Relaxed structures from a DFT study of the etch step (*O)3SiCl + HF(g) + H2O(g) → (*O)3SiF + HCl(g) + H2O(g) (HF replacing Cl, with H2O as the proton's relay) on α-cristobalite SiO2(101) with 4.9 single silanols per nm²

They can include metastable forms, forms that only their symmetry keeps from distorting, and reference structures, such as a clean host or a free molecule. Many lattices were held, and may come from another functional. Learned potentials proposed many of the starting structures, and made any amorphous part.

A slab (1 Cl, 1 F, 18 H, 64 O and 32 Si atoms), relaxed in r2SCAN+rVV10 with the first 40 atoms held:
116
Lattice="12.8567 0 0 -2.0524 12.6918 0 0 0 25" pbc="T T F"
H 7.08 2.814 6
H 3.353 5.987 6
H -0.375 9.16 6
H 8.755 12.333 6
H 1.73 0.184 6.474
H 10.859 3.357 6.474
H 7.132 6.53 6.474
H 3.405 9.703 6.474
O 5.86 1.102 7.332
O 2.133 4.275 7.332
O 11.262 7.448 7.332
O 7.535 10.621 7.332
Si 6.589 2.542 7.355
Si 2.862 5.715 7.355
Si -0.866 8.888 7.355
Si 8.264 12.061 7.355
Si 2.254 0.295 7.843
O 9.267 0.518 7.774
Si 11.383 3.467 7.843
O 5.539 3.691 7.774
Si 7.656 6.64 7.843
O 1.812 6.864 7.774
Si 3.929 9.813 7.843
O 10.941 10.037 7.774
O 0 2.816 7.898
O 9.129 5.989 7.898
O 5.402 9.162 7.898
O 1.675 12.335 7.898
Si 5.232 0.017 8.345
O 2.383 1.84 8.29
Si 1.505 3.19 8.345
O 11.512 5.013 8.29
Si 10.634 6.363 8.345
O 7.785 8.186 8.29
Si 6.907 9.536 8.345
O 4.058 11.358 8.29
O 7.806 2.577 8.414
O 4.078 5.75 8.414
O 0.351 8.923 8.414
O 9.481 12.096 8.414
Si 9.108 1.725 8.847
Si 10.777 11.234 8.848
O 10.413 2.673 8.868
Si 5.372 4.89 8.85
O 6.68 5.842 8.866
Si 1.652 8.066 8.852
O 2.953 9.025 8.865
O -0.775 12.19 8.869
O 5.282 0.642 9.833
O 1.515 3.83 9.827
O 10.706 6.999 9.824
O 6.915 10.168 9.833
O 5.131 4.293 10.329
O 10.543 10.63 10.327
O 8.931 1.174 10.361
O 1.473 7.499 10.35
O 9.227 5.324 11.174
Si 4.646 0.394 11.29
O 0.189 2.14 11.316
Si 0.917 3.593 11.304
Si 10.044 6.722 11.265
O 5.542 8.508 11.332
Si 6.33 9.917 11.316
O 1.808 11.673 11.279
O 3.625 1.591 11.634
O 9.022 7.929 11.592
O -0.128 4.757 11.682
O 5.338 11.144 11.698
Si 5.694 4.478 11.837
Si 11.102 10.79 11.836
Si 9.46 1.407 11.87
O 7.168 3.827 11.934
Si 1.985 7.677 11.878
O -0.273 10.164 11.949
O 10.918 0.754 12.103
O 3.455 7.044 12.068
O 5.842 6.039 12.211
O -1.622 12.357 12.213
O 9.567 2.957 12.307
Si 8.664 4.311 12.306
O 2.112 9.239 12.296
Si 1.236 10.59 12.337
O 5.827 0.42 12.404
Si 12.482 1.049 12.361
O 2.121 3.629 12.378
O 11.174 6.7 12.417
Si 4.992 7.405 12.398
O 7.534 9.949 12.392
Si 3.404 2.733 12.766
O 4.704 3.691 12.849
Si -0.326 5.902 12.829
O 0.93 6.921 12.827
Si 8.817 9.031 12.76
O 10.108 10.012 12.845
Si 5.12 12.31 12.788
O 8.434 0.635 12.87
O 8.73 5.088 13.726
O 1.335 11.322 13.793
O -0.235 1.594 13.899
O 5.119 7.968 13.908
H 0.651 1.797 14.233
O 3.019 2.02 14.179
H 8.71 7.353 14.224
O 8.48 8.292 14.165
O -0.403 5.299 14.313
H 6.005 8.125 14.259
H 3.41 1.155 14.352
H 9.217 4.657 14.458
H 11.697 4.795 14.647
H 1.472 10.763 14.562
Cl 4.91 11.534 14.65
H 9.618 1.109 14.809
H 11.165 1.376 14.869
O 10.314 1.526 15.338
H 10.255 2.897 15.415
F 10.304 3.92 15.459

A slab (1 Cl, 15 H, 63 O and 32 Si atoms), relaxed in r2SCAN+rVV10 with the first 40 atoms held:
111
Lattice="12.8567 0 0 -2.0524 12.6918 0 0 0 25" pbc="T T F"
H 7.08 2.814 6
H 3.353 5.987 6
H -0.375 9.16 6
H 8.755 12.333 6
H 1.73 0.184 6.474
H 10.859 3.357 6.474
H 7.132 6.53 6.474
H 3.405 9.703 6.474
O 5.86 1.102 7.332
O 2.133 4.275 7.332
O 11.262 7.448 7.332
O 7.535 10.621 7.332
Si 6.589 2.542 7.355
Si 2.862 5.715 7.355
Si -0.866 8.888 7.355
Si 8.264 12.061 7.355
Si 2.254 0.295 7.843
O 9.267 0.518 7.774
Si 11.383 3.467 7.843
O 5.539 3.691 7.774
Si 7.656 6.64 7.843
O 1.812 6.864 7.774
Si 3.929 9.813 7.843
O 10.941 10.037 7.774
O 0 2.816 7.898
O 9.129 5.989 7.898
O 5.402 9.162 7.898
O 1.675 12.335 7.898
Si 5.232 0.017 8.345
O 2.383 1.84 8.29
Si 1.505 3.19 8.345
O 11.512 5.013 8.29
Si 10.634 6.363 8.345
O 7.785 8.186 8.29
Si 6.907 9.536 8.345
O 4.058 11.358 8.29
O 7.806 2.577 8.414
O 4.078 5.75 8.414
O 0.351 8.923 8.414
O 9.481 12.096 8.414
Si 9.108 1.723 8.849
Si 5.373 4.89 8.849
O 10.41 2.677 8.866
O 6.68 5.842 8.868
Si 1.652 8.066 8.853
O 2.955 9.022 8.866
Si 10.779 11.238 8.853
O -0.771 12.19 8.866
O 5.277 0.647 9.83
O 1.537 3.84 9.819
O 10.678 6.979 9.835
O 6.909 10.16 9.837
O 5.132 4.288 10.327
O 8.928 1.168 10.357
O 1.464 7.498 10.352
O 10.562 10.677 10.352
O 0.127 2.136 11.22
O 1.789 11.642 11.225
Si 4.609 0.373 11.267
Si 0.886 3.57 11.265
O 9.19 5.354 11.266
Si 10.032 6.741 11.291
O 5.532 8.478 11.316
Si 6.298 9.9 11.307
O 3.578 1.563 11.61
O -0.149 4.753 11.621
O 9.034 7.968 11.615
O 5.276 11.107 11.674
Si 5.656 4.462 11.847
Si 9.429 1.382 11.881
Si 1.962 7.677 11.885
Si 11.083 10.863 11.876
O 7.129 3.811 11.987
O -0.301 10.229 12.037
O 10.896 0.762 12.115
O 3.431 7.046 12.087
O 5.803 6.019 12.238
O 9.525 2.939 12.308
Si 8.632 4.286 12.34
O 2.083 9.24 12.296
Si 1.232 10.607 12.349
O -1.642 12.423 12.28
O 5.769 0.39 12.403
Si 12.447 1.119 12.369
O 2.059 3.584 12.377
O 11.182 6.717 12.424
Si 4.973 7.399 12.402
O 7.484 9.948 12.401
Si 3.355 2.695 12.75
O 8.375 0.6 12.83
O 4.645 3.669 12.833
Si -0.335 5.872 12.787
O 0.909 6.904 12.828
Si 8.797 9.078 12.771
Si 5.072 12.283 12.759
O 10.064 10.081 12.856
O -0.215 1.829 13.823
O 8.742 5.038 13.784
O 1.374 11.33 13.808
O 5.115 7.982 13.904
H 0.689 1.836 14.172
O 2.995 1.972 14.164
O -0.486 5.168 14.233
H 6.004 8.171 14.231
O 8.463 8.35 14.185
H 3.304 1.065 14.28
H -0.556 4.206 14.251
H 8.826 7.466 14.315
H 2.141 11.076 14.334
H 8.65 4.51 14.581
Cl 4.825 11.478 14.615
